Simulation summary

With optB88-vdW//rev-vdW-DF2, we obtain for MoOCl4(ads) → MoOCl3(ads) + Cl(ads) on Mo(110) at a NH precoverage of 5.3 nm⁻² (cell cross-section 1.12 nm^2) (remark: the same calculation in rev-vdW-DF2 missed its lab check on clean surfaces' barriers; the layer rearranges into a higher form than its reference, and a lower one may exist; a pose with a barely broken bond is lower; an adsorbed state may be short-lived; it may split as it lands; no saddle, as the path falls straight to the products) a ΔE_max of the proposed path vs. adsorbed reactant of 0.03 eV.